Calculated properties

Formula & Space group & Theory & Computed smallest direct gap [eV] \\
\hline
cadmium hexafluorozirconate & Fm$\bar{3}$m & HSEsol & 8.481 \\